Simulation summary

With r2SCAN+rVV10, we obtain for the reaction F* + H* → HF (ligand's removal by adsorbed hydrogen; following HF → F* + H*) on bare Co(0001) (0.84 nm² cell) a R(H-F) in the transition-state geometry, new bond of 1.34 Å, a TS bond length r(H–Co), shortest of 3 bonds broken in the reaction of 1.86 Å, a TS bond length r(H–Co), longest of 3 bonds broken in the reaction of 1.87 Å, a TS bond length r(F–Co), shortest of 3 bonds broken in the reaction of 2.00 Å, a TS bond length r(F–Co), longest of 3 bonds broken in the reaction of 3.53 Å and a lower bound on the imaginary frequency of the transition state of 1051 cm-1.